DFT (r2SCAN) run on Pd-Ni-In compound PdNi4In (space group #216), Cd atom occupying an In lattice site, 1 in 4 finished: D(E) averaged from about 0.4 eV below to about 0.4 eV above EF = 1.099 states/eV per atom
DFT-PBEsol run on Ti-Cr-Ag compound Ti2CrAg (space group #123), Fe atom occupying a Cr lattice site, 25% Fe finished: D(E) averaged from about 0.4 eV below to about 0.4 eV above EF = 0.976 states/eV per atom
HISS run on HfTaS2Se2 (space group C2/m), sheet, 1 layer finished: calculated Eg = 0.00 eV
hybrid DFT (HSE06) run on CsSrBiBr6 (cesium strontium bismuth bromide) (space group #149), (11-20) surface plane, 3.8 Å film finished: conduction band minimum below the vacuum level = 3.65 eV
WC run on In2Cd4CuNaS8 (space group #38) finished: E_form = -0.64 eV per atom
DFT (r2SCAN) run on BeZnSi2As4 (space group C2) finished: electron band mass = 0.35 m0
PET-MAD-S 1.6 (machine-learned potential) run on ordered Cd0.8Zn0.2S0.8Se0.2 (space group #160), (11-20) surface plane, 8.2 Å film finished: surface energy γ = 0.44 J/m²
SG4 run on ordered AgSn1.5Si0.5As3 (space group #1) (remark: doubtful: it includes the strain energy of another functional's geometry) finished: mixing energy relative to AgSn2As3 and AgSi2As3 in the Cc structure = 5.408 meV/atom
hybrid DFT (HSE06) run on Ba3NiO4 (space group R-3c), Rb substituting for Ba, 1 in 12 finished: calculated highest occupied to lowest unoccupied eigenvalue gap = 0.878 eV, cell spin magnetic moment = 9 μB, largest local magnetic moment (spin contribution) = 1.843 μB
MEAM (force field) run on MoPd2 (space group Cmcm), (110) surface, 8.3 Å film finished: surface energy γ = 2.07 J/m²
PET-OMat-S (machine-learned potential) run on BaSrZnAs2 (space group Cmc21), neutral As vacancy (6-fold site), 30-atom cell, from the pure elements finished: formation energy E_f = 2.61 eV
DSH run on wurtzite MgSe (space group P63mc), P substituting for Se, 1 in 24 (remark: doubtful) finished: calculated largest eigenvalue gap in the neighborhood of the Fermi level = 2.359 eV; vs measured: undoped MgSe (zincblende, F-43m): band gap 4.0 eV
DFT-PBEsol run on orthorhombic InLaO3 (space group #62), As atom occupying an O lattice site (3-fold site), 1 in 24 finished: cell spin magnetic moment = 1 μB, largest local magnetic moment (spin contribution) = 0.385 μB
DFT (LDA) run on Sn2Si7C (space group #160) finished: D(E) averaged from about 0.2 eV below to about 0.2 eV above EF = 0.099 states/eV per atom
vdW-DF-cx run on Mg3IrGa3Ge2 (space group P31m), Sb substituting for Ge, 1 in 6 finished: D(E) averaged from about 0.4 eV below to about 0.4 eV above EF = 0.310 states/eV per atom
DFT (r2SCAN) run on AuGaTe3 (gold gallium telluride) (space group #2), (010) surface plane, 6.4 Å film (remark: doubtful: it includes the strain energy of another functional's geometry) finished: surface energy γ = 0.17 J/m²